Simulation summary

BEEF-vdW run on As2SeSBr2 [Pm] finished: ΔE_mix vs. P21/m AsSBr and P21/m AsSeBr = 2.680 meV atom⁻¹